Simulation summary

Calculations on ZnCaP (C2/m) with mBEEF yield a mean atomic volume of 21.6 A^3/atom.
Calculations on Ga2In2Ba (I4/mmm) (pressure: 4 GPa) with HSEsol+SOC (remark: without LO-TO splitting) yield a highest Γ-point phonon frequency of 248 1/cm.
With MACE-MPA-0 (machine-learned potential), we obtain for Ag2CdPt (P4mm) (remark: without LO-TO splitting) a highest Γ-point phonon frequency of 149 1/cm.
Calculations on ordered MgSe0.25Te0.75 (I-42m) ((001) biaxial strain, ε_∥ = +1.6%, ε_⊥ = 0) with r2SCAN+D4 yield a direction-averaged optical dielectric constant of 4.816, a n_∞ (orientational average) of 2.195 and a n_e − n_o of -0.003.